DFT results

At the r²SCAN level, Hf₃O₃N₂ (space group Cm) shows a nearest neighbours (Hf–O) of 2.02 Å and a nearest neighbours (Hf–N) of 2.03 Å.